Computed values

Formula  Symmetry  System  Functional  Result
Cd3HgTe8Zn4  R3m, #160  +2.4% shear, axes [0001] and [1-100]  DFT-HSE06  computed direct band gap 1.345 eV; elastic strain energy 0.989 meV per atom; shear component of the stress tensor 0.407 GPa
C10H8ClN3  P-1, #2  -  mBEEF  computed direct band gap 3.111 eV